Computed values

Within rev-vdW-DF2, the surface step Rh(CH₃C(O)CHC(CH₂)O)(CO)₂* → Rh(CO)₂* + CH₃C(O)CHC(CH₂)O* on the Rh(100) surface is found to have a r(Rh···O) of the scissile bond in the transition structure of 2.69 angstrom, a ν_imag of the transition state (magnitude, slab frozen) of 25 1/cm, a net atomic Bader charges summed over the adsorbate in the transition state of -1.03 e and a change in forward activation energy on including zero-point energy of -0.03 eV.